Simulation summary

crystal, symmetry, system, functional, remark, result
Cd3F2Br4, I4/mmm, "(100) surface, 7.9 Å film", PBEsol, -, mean nearest-neighbour distance 2.412 Å; film thickness (nucleus to nucleus) 8.217 Å; shortest interatomic contact 2.084 Å
WSiC2, R3m, "(11-20) surface, 4.7 Å film", PBE, -, mean nearest-neighbour distance 1.876 Å; film thickness (nucleus to nucleus) 3.287 Å; shortest interatomic contact 1.808 Å
C11b FeAl2, -, "(100) slab, thickness t = 5.9 Å", PBEsol, doubtful, mean nearest-neighbour distance 2.443 Å; film thickness (nucleus to nucleus) 4.500 Å; shortest interatomic contact 2.397 Å
tetragonal KInTe2, "I4/mcm, tetragonal", "(101) slab, thickness t = 8.5 Å", PBE, -, mean nearest-neighbour distance 2.966 Å; film thickness (nucleus to nucleus) 6.929 Å; shortest interatomic contact 2.652 Å
monoclinic Sc4InN5, "C2/m, monoclinic", "(100) slab, thickness t = 4.6 Å", PBEsol, -, mean nearest-neighbour distance 2.003 Å; film thickness (nucleus to nucleus) 3.237 Å; shortest interatomic contact 1.967 Å
GaAl3N4, Cm, "(010) surface, 7.9 Å film", PBE, -, mean nearest-neighbour distance 1.859 Å; film thickness (nucleus to nucleus) 6.404 Å; shortest interatomic contact 1.794 Å
alpha-MoTe2, -, "atomically thin sheet, 3L", r2SCAN+rVV10, -, mean nearest-neighbour distance 2.720 Å; out-of-plane distance between the outermost atoms 17.79 Å; average layer spacing d_avg 7.101 Å
orthorhombic Fe2Co, "Fmmm, orthorhombic", "(010) slab, thickness t = 6.0 Å", PBEsol, -, mean nearest-neighbour distance 2.391 Å; film thickness (nucleus to nucleus) 3.981 Å; shortest interatomic contact 2.356 Å
monoclinic WMoTe4, "Cm, monoclinic", "atomically thin sheet, number of layers: 1", PBE+D3(BJ), -, mean nearest-neighbour distance 2.716 Å; out-of-plane distance between the outermost atoms 3.637 Å; length of lattice vector a 3.498 Å; b-axis length 6.058 Å
monoclinic VPt2Se6, "C2/m, monoclinic", -, PBE+D3(BJ), doubtful: the cell's symmetry or starting geometry may have kept it from a lower structure, mean nearest-neighbour distance 2.515 Å
monoclinic ZrO2, "P21/c, monoclinic", "(010) slab, thickness t = 5.2 Å", PBE, -, mean nearest-neighbour distance 1.980 Å; film thickness (nucleus to nucleus) 4.154 Å; shortest interatomic contact 1.935 Å
D019 MgCd3, P63/mmc, "(0001) surface, 7.5 Å film", PBEsol, -, mean nearest-neighbour distance 3.061 Å; film thickness (nucleus to nucleus) 5.277 Å; shortest interatomic contact 3.054 Å
AgInSe2, P4/nmm, "(100) surface, 7.9 Å film", PBEsol, -, mean nearest-neighbour distance 2.563 Å; film thickness (nucleus to nucleus) 9.067 Å; shortest interatomic contact 2.506 Å
tetragonal ZrTiN2, "P4/mmm, tetragonal", "(110) slab, thickness t = 4.4 Å", PBEsol, -, mean nearest-neighbour distance 2.110 Å; film thickness (nucleus to nucleus) 2.249 Å; shortest interatomic contact 2.056 Å
cubic CaB6, "Pm-3m, cubic", "(110) slab, thickness t = 5.9 Å", r2SCAN, -, mean nearest-neighbour distance 1.838 Å; film thickness (nucleus to nucleus) 4.627 Å; shortest interatomic contact 1.634 Å
orthorhombic perovskite BaZrS3, -, "(001) slab, thickness t = 14.1 Å", PBE, -, mean nearest-neighbour distance 2.596 Å; film thickness (nucleus to nucleus) 13.33 Å; shortest interatomic contact 2.357 Å